Simulation summary

- hexagonal Au3Ca3SbPAs (P-6): MACE-MPA-0 (machine-learned potential) lowest zone-center optical phonon frequency (negative if imaginary) -40.86 cm-1
- 1T-PtSe2 (P-3m1): rev-vdW-DF2 lowest zone-center optical phonon frequency (negative if imaginary) 160.7 cm-1
- Ba2YNbO6 (Fm-3m), +1% biaxial strain in the (111) plane: PBEsol lowest zone-center optical phonon frequency (negative if imaginary) -92.31 cm-1
- Mg3Ag2S4 (P-43m): PBEsol lowest zone-center optical phonon frequency (negative if imaginary) 65.71 cm-1, birefringence (n_e − n_o) 0.000
- AsGa2AlP4 (P-4m2): MACE-MPA-0 (machine-learned potential) lowest zone-center optical phonon frequency (negative if imaginary) -38.18 cm-1
- orthorhombic Al4YN5 (Immm): MACE-MPA-0+D3(BJ) (machine-learned potential) lowest zone-center optical phonon frequency (negative if imaginary) -236.6 cm-1
- trigonal ordered Mg0.5Cd0.5S (P3m1): LDA lowest zone-center optical phonon frequency (negative if imaginary) 54.88 cm-1
- orthorhombic ordered Hf0.5Ti0.5N (Pmmn): vdW-DF-C09 lowest zone-center optical phonon frequency (negative if imaginary) 149.7 cm-1
- ilmenite-type TiMgO3, P = 2.5 GPa: PET-MAD-S 1.6 (machine-learned potential) lowest zone-center optical phonon frequency (negative if imaginary) 232.6 cm-1
- orthorhombic AlGa2As3 (Imm2), (001) biaxial strain, ε = -0.8%: GFN1-xTB (tight binding) lowest zone-center optical phonon frequency (negative if imaginary) 59.09 cm-1
- trigonal ordered HgS0.5Se0.5 (P3m1), (0001) biaxial strain, ε = -2.4%: PBEsol lowest zone-center optical phonon frequency (negative if imaginary) 19.37 cm-1
- YSc3In2N6 (Pmm2): PET-MAD-S 1.6+D3(BJ) (machine-learned potential) lowest zone-center optical phonon frequency (negative if imaginary) 93.32 cm-1
- tetragonal ordered LiCl0.8Br0.2 (I4/mmm), P = 8 GPa: PBEsol lowest zone-center optical phonon frequency (negative if imaginary) 72.42 cm-1
- hcp Mg (P63/mmc), -1.6% biaxial strain in the (11-20) plane: PBEsol lowest zone-center optical phonon frequency (negative if imaginary) 130.4 cm-1
- trigonal Bi4CdTe7 (P-3m1): GFN1-xTB (tight binding) lowest zone-center optical phonon frequency (negative if imaginary) 15.44 cm-1
- Li3Au (Fm-3m): r2SCAN+D4 (remark: doubtful) lowest zone-center optical phonon frequency (negative if imaginary) 184.4 cm-1
- tetragonal MnPt2Ni3 (P4/mmm): PET-OMat-S (machine-learned potential) lowest zone-center optical phonon frequency (negative if imaginary) 67.60 cm-1
- cubic GaAgPtLi (F-43m): PET-OMAD-S (machine-learned potential) lowest zone-center optical phonon frequency (negative if imaginary) 134.0 cm-1
- hexagonal MoNbS4 (P-6m2), under biaxial strain of +3% in the (0001) plane, other dimensions fixed: PBE+D3(BJ) lowest zone-center optical phonon frequency (negative if imaginary) 25.35 cm-1
- orthorhombic ordered Ge0.25Si0.75 (Pmc21), +6.75% [001]/[100] shear strain: r²SCAN lowest zone-center optical phonon frequency (negative if imaginary) 82.02 cm-1
- ScInGa2O6 (P-3m1): PBE lowest zone-center optical phonon frequency (negative if imaginary) 92.57 cm-1
- hexagonal-diamond Ge (P63/mmc), +1.2% shear strain between [11-20] and [0001]: AM05 lowest zone-center optical phonon frequency (negative if imaginary) 44.65 cm-1
- orthorhombic ZrGe2SiO8 (Cmmm), (001) biaxial strain, ε = +1.6%: PBEsol lowest zone-center optical phonon frequency (negative if imaginary) 45.46 cm-1, relative permittivity ε_r (electronic contribution, averaged over directions) 4.551, static refractive index n(0) averaged over directions 2.133
- cubic Sc3BSn (Pm-3m), uniaxial [111] strain of +2%: PET-OMat-S (machine-learned potential) lowest zone-center optical phonon frequency (negative if imaginary) 118.3 cm-1